HSE06 ΔSCF on r2SCAN+rVV10 geometries run on Si(100)-(2×1), with one H on each dimer atom, O atom (in CH3O; bonded to C, and to Si of the surface) of reacted HCHO (turned into CH3O (with H from the slab, on Si)), coverage 0.85 per nm² (remark: not checked against measurements; other products may be lower) finished: core-level O 1s binding-energy shift (relative to O bonded to C in gaseous HCHO) = -3.10 eV
a mean-field microkinetic model on r2SCAN+rVV10//rev-vdW-DF2 (worse than guessing on published processes) run on thermal ALD of Ru on Ru(0001) from Ru(cymene)(tmm), then NH3, then H2, doses: 10 Pa for 2 s then 100 Pa for 10 s then 100 Pa for 10 s, with 5 s purges, cymene: p-cymene, tmm: trimethylenemethane (remark: this model missed its lab check; the model has no sink for the precursor's carbon, so any that stays limits growth; no growth of Ru, with solid C favoured; that may be false, as this functional puts deposition too far uphill; not yet steady) finished: net Ru growth per cycle (100 °C) = 0.059 atoms/nm², net Ru growth per cycle (200 °C) = 0.0076 atoms/nm²
PBEsol on r2SCAN+rVV10 geometries run on anatase TiO2 supercell of 8 formula units with 2 Al and 2 Ta substituting for Ti, stress-free C222 structure, lowest-energy arrangement identified, parent anatase axes, a ≤ b (remark: this method missed its lab check) finished: optical permittivity along a = 5.48, optical permittivity along b = 5.48, optical permittivity along c = 5.20
HSE06 on r2SCAN geometries run on InGaZnO4 (amorphous), O atom (bonded to 2 In, 1 Ga and 1 Zn; 3.13 Å from the defect) at interstitial H (charge -1; as a hydroxyl; nearest metals Ga at 2.3 Å, Ga at 2.4 Å, Zn at 2.4 Å, In at 2.6 Å and Zn at 2.7 Å) (remark: such values missed their lab check; a learned potential made the glass; it may ionize in a larger cell; metals trap two of the electrons, and in HSE06 such forms are almost never as stable as charge +1; includes a lasting rearrangement of the glass) finished: quadrupole coupling C_Q of ¹⁷O = -2.92 MHz
HSE06-D3(BJ)//r2SCAN+rVV10 with a ωB97M-V cluster correction run on low-cristobalite SiO2(101) carrying 4.9 single silanol (≡Si–OH) sites per nm², etch step (*O)3Si(SH) + HF(g) → (*O)2SiF(SH) + *OH (HF breaking the Si-O back bond), computational cell spanning 1.63 nm² in the surface plane (remark: not checked against measurements) finished: adsorption energy before reaction (negative if bound) = -0.53 eV, reaction energy (from the separated reactants to the product) = 0.63 eV
ωB97M-V//ωB97X-D3(BJ) run on gaseous SF5Br, name: bromopentafluorosulfur finished: change in the cation's energy on relaxing from the neutral's geometry = -0.62 eV, change in the anion's energy on relaxing from the neutral's geometry = -1.55 eV
r2SCAN+rVV10 run on antipolar orthorhombic (Pbca) ZrO2 with Fe on 6.25% of the cation sites and compensating vacancies on 1.56% of the O sites, stress-free, one quasi-random Zr30Fe2O63 cell (remark: not checked against measurements) finished: shortest edge of the pseudocubic cell = 5.026 Å, middle edge of the pseudocubic cell = 5.085 Å, longest edge of the pseudocubic cell = 5.240 Å
r2SCAN+rVV10 run on homoepitaxial W adatom on W(110) under 1.5% biaxial tensile strain (remark: not checked against measurements) finished: hopping diffusion barrier in the easiest direction = 0.988 eV
ωB97X-D3(BJ) run on gaseous SeCl(SMe)⁻, doublet, anion of: chloro(methanethiolato)selenium finished: zero-point energy = 1.087 eV, lowest harmonic wavenumber = 68 cm-1, highest harmonic wavenumber = 3154 cm-1
r2SCAN+rVV10 run on a free-standing (111) film of 5 cation layers cut from polar orthorhombic (Pca21) ZrO2, polar axis c, at -1.5% biaxial strain, with 1 × (OH⁻ added on the positive face and H⁺ added on the negative face) per 44 Å² cell (remark: not checked against measurements) finished: mean bond length of O bound to 2 cations (at the polarization's positive face) = 2.04 Å, mean Bader charge of O bound to 2 cations (at the polarization's positive face) = -1.29 e, mean bond length of O bound to 3 cations (at the polarization's positive face) = 2.16 Å, mean Bader charge of O bound to 3 cations (at the polarization's positive face) = -1.33 e, mean bond length of O bound to 4 cations (at the polarization's positive face) = 2.18 Å, mean Bader charge of O bound to 4 cations (at the polarization's positive face) = -1.35 e
r2SCAN+rVV10 run on HfO2 (polar orthorhombic Pca2₁) doped with Gd on 12.5% of the cation sublattice and charge-balanced by vacancies on 3.12% of O sites, one Hf28Gd4O62 quasi-random supercell as a single-domain (001) film, equibiaxial strain of 0%, Voigt axes set with 1 on the long axis and 3 on the polarization vector counted from the fluorite structure finished: clamped-ion piezoelectric constant e33 = 0.50 C/m², internal-strain part of the piezoelectric constant e33 = -1.37 C/m², clamped-ion elastic constant C33 = 429 GPa
harmonic transition-state theory on r2SCAN+rVV10//rev-vdW-DF2 run on reaction SiCl* + H* → HCl* + Si* on Si-terminated tetragonal MoSi2(112) precovered with 7.3 Si per nm², 1.24 nm² of surface per periodic cell (remark: the same calculation in rev-vdW-DF2 missed its lab check on clean surfaces' barriers; the surface itself rearranges; the layer rearranges into a lower form than its reference; the barrier may be too high, as the path starts above the reactants' lowest state; the search may have missed a lower arrangement of the layer) finished: log10 of the forward rate constant in s⁻¹ (200 °C, per site at unit coverages) = -9.9, log10 of the forward rate constant in s⁻¹ (300 °C, per site at unit coverages) = -5.8, log10 of the forward rate constant in s⁻¹ (400 °C, per site at unit coverages) = -2.9, log10 of the backward rate constant in s⁻¹ (300 °C, per site at unit coverages) = 7.2
RPBE on rescaled r2SCAN geometries run on cubic Ir [Fm-3m, cubic], free-standing (100) nanofilm (thickness 1.16 nm), 6 atomic layers thick, top surface covered by an ordered chlorine overlayer at 6.7 atoms nm⁻², T = 300 K, current ∥ [001] (remark: not checked against measurements) finished: ballistic conductance per width (Fermi level shifted by -0.2 eV) = 21.5 G₀/nm, ballistic conductance per width (Fermi level shifted by -0.1 eV) = 20.2 G₀/nm, ballistic conductance per width (Fermi level shifted by +0.1 eV) = 19.1 G₀/nm, ballistic conductance per width (Fermi level shifted by +0.2 eV) = 18.8 G₀/nm
HSE06 on r2SCAN+rVV10 geometries run on 2H-MoS2 (P63/mmc) with a substitutional P_S density of 7.7×10²⁰ cm⁻³ (2.08% of the S sublattice), bulk layered compound, periodic impurities in the neutral charge state, lattice vectors from r2SCAN+rVV10 before doping, SOC off (remark: not checked against measurements) finished: number of free holes per dopant = 1, computed band gap of the undoped host = 1.489 eV
ωB97X-D3(BJ) run on gaseous InCl2Br⁺, doublet, cation of: bromodichloroindium finished: Hirshfeld charge on the In atom = 0.83 e, least positive Hirshfeld charge on one Cl atom = -0.05 e, most positive Hirshfeld charge on one Cl atom = 0.01 e, Hirshfeld charge on the Br atom = 0.21 e, Hirshfeld spin population on the In atom = 0.01, lowest Hirshfeld spin population on one Cl atom = 0.00
rev-vdW-DF2 run on the reaction MoF6(g) + 3 HCHO(g) → Mo(s) + 3 CO(g) + 6 HF(g) (remark: this method missed its lab check, putting depositions too far uphill) finished: electronic reaction energy = 2.68 eV, reaction free energy with each gas at 1 bar (200 °C) = -0.82 eV, reaction free energy with each gas at 1 bar (300 °C) = -1.52 eV, reaction free energy with each gas at 1 bar (400 °C) = -2.22 eV
PBE0-D3(BJ)/SMD//B3LYP-D4 run on aqueous cleavage of the Si-O bond of Si(CH3)3-OSi(OH)3 (a cluster model of a silylated oxide or low-k film) by water (helped by H3PO4), adduct-free direct pathway, 1 M etchant, 3 added explicit waters (remark: this method missed its lab check) finished: Gibbs energy barrier at 25 °C (largest rise from the reactants or any minimum reached first) = 99.3 kJ/mol, log10 of the Eyring rate per bond in s⁻¹ (25 °C, 1 mol/L of etchant) = -4.6
r2SCAN-D4//ωB97X-D3(BJ) run on gas-phase DEA reaction ScCl2I + e⁻ → ScClI + Cl⁻ (remark: not checked against measurements) finished: thermochemical threshold energy at 0 K = 1.63 eV
CCSD(T)//ωB97X-D3(BJ) run on gas-phase electron-impact dissociative ionization e + SiHFBrI → SiHFBr⁺ + I + 2e (remark: not checked against measurements) finished: thermochemical threshold energy at 0 K = 11.07 eV
rev-vdW-DF2 run on the reaction Ni(CO)4* → Ni(CO)3* + CO* on Al/Ni-terminated NiAl(110) precovered with 4.3 CO per nm², 0.94 nm² cell finished: Ni-C distance in the transition state (breaking bond) = 2.43 Å, magnitude of the transition state's imaginary frequency (rigid slab) = 45 cm-1, net Bader charge on the adsorbate in the transition state = -0.72 e, zero-point correction to the forward barrier = -0.02 eV
HSE06 on r2SCAN+rVV10 geometries run on interstitial proton bonded to nitrogen at a (11-20)-oriented 180° domain wall of wurtzite AlN, armchair inversion domain boundary, charge state +1, one defect per 107 Å² of wall area (remark: not checked against measurements; the defect partly reverses its neighbours; uncorrected for its images' field, which can attract the wall) finished: binding energy to the wall (positive if they attract) = 0.442 eV, size of its energy difference between the two domains = 0.000 eV
ωB97M-V/SMD//B3LYP-D4 run on aqueous-phase scission of the tin–oxygen bond in Sn(OH)2F-OSn(OH)3 (a molecular model for SnO2) by HF, with 3 extra explicit water molecules and 1 M etchant, route where the new group first attaches to the metal (remark: this method missed its lab check; no saddle was found, so a constrained structure stands in for it; includes the metal's uptake of water; the metal may hold too few waters; forms with a further bridge, which can be much lower, were left out) finished: Gibbs energy of the second transition state relative to the separated reactants (Sn-O breaks, 25 °C) = -57.5 kJ/mol
rev-vdW-DF2 run on Co(0001) with adsorbed CH3C(CH)NH2 (remark: this method missed its lab check) finished: formation energy (against CH4(g), NH3(g) and H2(g)) = 2.08 eV
PBEsol on HSE06 geometries run on GaN, point defect Ni_i, charge +2, spin 1, about C3v symmetry, nucleus: Ga with 4 N at 1.94 to 1.99 Å, 3.79 Å from the atom with the most spin, mean of 3 alike (remark: the isotropic part lacks core polarization) finished: isotropic ⁶⁹Ga hyperfine coupling a = -0.06 MHz, axial ⁶⁹Ga hyperfine coupling b (A∥ = a + 2b) = 1.02 MHz